* the reaction cyclo[C(C(CH)(CH2))CCHC(CH3)CHCH]* + O* → cyclo[C(C(CH)(CH2))CCHC(CH2)CHCH]* + OH* on Ru(10-15): r2SCAN+rVV10//rev-vdW-DF2 (remark: the same calculation in rev-vdW-DF2 missed its lab check) activation barrier from the separately adsorbed reactants 1.74 eV
* anti-CdI2-type silver subfluoride, r2SCAN structure: r2SCAN + Boltzmann transport with a constant mean free path (remark: not checked against measurements) transverse orbital magnetoresistance Δρ/ρ (averaged over three axes, with field times mean free path at 100 T nm) 0.13 %, transverse orbital magnetoresistance Δρ/ρ (averaged over three axes, with field times mean free path at 1000 T nm) 10 %, longitudinal orbital magnetoresistance Δρ/ρ (averaged over three axes, with field times mean free path at 100 T nm) 0.031 %, longitudinal orbital magnetoresistance Δρ/ρ (averaged over three axes, with field times mean free path at 1000 T nm) 2.5 %
* N(CH3)3(ads) on Pt(111): RPBE//rev-vdW-DF2 (remark: the same calculation in rev-vdW-DF2 missed its lab check) adsorption energy (negative if bound) -0.16 eV, formation energy (against CH4(g), NH3(g) and H2(g)) 3.01 eV
* monoclinic IGZO (InGaZnO4) (space group P2/m, No. 10), point defect Zn_Ga, with its cations ordered, net spin 1 μB at charge 0 and 0 μB at charge -1: HISS (remark: such values missed their lab check) relaxation energy (charge 0, from the geometry of charge -1) 1.06 eV, Huang Rhys factor (charge 0, from the geometry of charge -1) 31, effective phonon energy (charge 0, along the 0/-1 configuration coordinate) 29 meV, relaxation energy (charge -1, from the geometry of charge 0) 1.31 eV, Huang Rhys factor (charge -1, from the geometry of charge 0) 36, effective phonon energy (charge -1, along the 0/-1 configuration coordinate) 33 meV
* ZrF3(C2H4) + F⁺ + 2e⁻ channel in the electron ionization of gas-phase ZrF4(C2H4): PBE0-D3(BJ)//ωB97X-D3(BJ) (remark: not checked against measurements) thermochemical threshold energy at 0 K 23.14 eV
* nitrogen-on-oxygen substitutional defect in amorphous indium-gallium-zinc oxide (In:Ga:Zn molar ratio of 3:1:1), at an O site originally bonded to Zn at 1.91 Å, In at 2.02 Å, In at 2.03 Å: HISS (remark: a learned potential made the glass; not checked against measurements, and a related check on crystals missed; one site in one model) transition level below conduction band (+1/-1) 0.84 eV, transition level above valence band (+1/-1) 2.28 eV
* fcc Rh(111) / 1 atomic plane of bcc W(110) / fcc Rh(111) junction, listed from the bottom up, matched at 6:5:6 surface cells, strained by up to 2.6%, each crystal's close-packed rows turned from the last one's by 19° then 19°, the two leads twinned: r2SCAN (remark: this method missed its lab check; an idealized interface; a layer is distorted or partly rebuilt; it has moments that may be an artifact) work of adhesion (between the W and the upper Rh) 6.08 J/m²
* clean TiN(100) surface, ordered monolayer of the alkyne C10H18 (R-C≡CH → RCC* + ½ H2, R = octyl), 4.48 molecules per nm², 2 per cell: rev-vdW-DF2 (remark: this kind of calculation missed its lab check) monolayer thickness (from the uncoated surface's top atom to the molecules', not counting H) 11.3 Å
* CH3N(C)CH3 + O → CH3N(C)CH2 + OH reaction with all species adsorbed on W(110): harmonic transition-state theory on r2SCAN+rVV10//rev-vdW-DF2 (remark: the same calculation in rev-vdW-DF2 missed its lab check on barriers) log10 of the forward rate constant in s⁻¹ (200 °C, per site at unit coverages) -1.9, log10 of the forward rate constant in s⁻¹ (300 °C, per site at unit coverages) 0.6, log10 of the forward rate constant in s⁻¹ (400 °C, per site at unit coverages) 2.3, log10 of the backward rate constant in s⁻¹ (300 °C, per site at unit coverages) 9.1
* aqueous cleavage of the Si-H bond of Si(OSiH3)3-H (a cluster model of silicon's native oxide) by water (helped by HF), 3 further explicit waters, etchant at 1 mol/L, associative path: ωB97M-V/SMD//B3LYP-D4 (remark: this method missed its lab check) Gibbs energy barrier at 25 °C (largest rise from the reactants or any minimum reached first) 114.8 kJ/mol, log10 of the Eyring rate per bond in s⁻¹ (25 °C, 1 mol/L of etchant) -7.3, log10 of the second-order Eyring rate constant per bond in L mol⁻¹ s⁻¹ (25 °C, dilute limit) -7.3
* uncovered, distorted (100) face of TaN in its cubic phase, surface Ta atom (bonded to 5 N, and to N of the adsorbate; 0.5 Å below the adsorbate-free surface's top heavy atom) beside reacted SiMe3(NMe2) (split into C3H9Si (on N) and C2H6N (on Ta)), coverage 0.65 per nm²: RPBE ΔSCF on r2SCAN+rVV10 geometries (remark: its lab check passed, but had no case like this; the thin slab distorts; the surface is metastable, as it has a lower form; the slab is probably too thin, so it may be 0.4 eV off; its calibration, in a metal, may not carry over; other products may be lower) core-level Ta 4f7/2 binding energy (from the Fermi level, calibrated to one measured line) 23.72 eV
* monoclinic zirconia (space group P21/c, No. 14), nearest-neighbor Si_Zr–C_O pair, charge +2, at a 3-fold site of O, C1 symmetry: HSE06 at r2SCAN's lattice mean distance from C to 2 O neighbours (for the defect's C) 1.431 Å, mean distance from Si to 2 O neighbours (for the defect's Si) 1.738 Å
* α-cristobalite SiO2(101) slab bearing 4.9 single silanols (≡Si-OH) per square nanometer of surface, band of the antisymmetric N-C stretch of CH3 bonded to N (mixed with the rock of CH3 bonded to N; bend of OH bonded to Si; the lower in wavenumber of 2 such; one mode per cell) at the reacting site before the step O-Hf(C5H5)(NMe2)2* → O-HfH(C5H5)(NMe2)* + MeN=CH2 (earlier: HfCp(NMe2)3 binds at O-H and loses NMe2 as HNMe2), 1.6 nm² cell: rev-vdW-DF2 (remark: such values missed their lab check in r2SCAN+rVV10) harmonic wavenumber 1108 cm-1
* amorphous In-Zn mixed oxide with a molar In-to-Zn ratio of 1:2, O atom (neighbours Zn at 1.97 Å (which has 4 O), Zn at 1.98 Å (4 O), Zn at 2.00 Å (4 O), Zn at 2.02 Å (4 O)), defect-free, quenched sample 1: HSE06 ΔSCF on r2SCAN geometries (remark: not checked against measurements; a learned potential made the glass) core-level O 1s binding-energy shift (relative to its element's mean in the defect-free film) 0.49 eV
* amorphous multicomponent oxide with In, Ga and Zn cations in a mole ratio of 3:2:1, In atom (neighbours O at 2.14, 2.16, 2.17 and 2.27 Å; H at 1.79 Å; nearest metal Ga at 2.98 Å; 1.79 Å from the defect) at an O vacancy holding two H (charge +2; as one H on metal and a hydroxyl; the missing O was bonded to 2 In and 1 Zn; nearest metals In at 1.9 Å, Zn at 2.3 Å, In at 2.6 Å, Ga at 2.9 Å and Ga at 3.3 Å): LAK ΔSCF on r2SCAN geometries (remark: not checked against measurements; a learned potential made the glass; without the cell's charged background, about 0.2 eV higher per unit of positive charge) core-level In 3d binding-energy shift (relative to its element's mean in the defect-free film) 0.59 eV
* the reactant complex of the gas-phase reaction HfCp2Cl2 + SiH3OH → Hf(OSiH3)CpCl2 + CpH, singlet; second reactant: a molecular model of a lone silanol, in its smallest model; surface modeled: silica: PBE0-D3(BJ)//ωB97X-D3(BJ) (remark: not checked against measurements) enthalpy at 298 K relative to the separated reactants -29.4 kJ/mol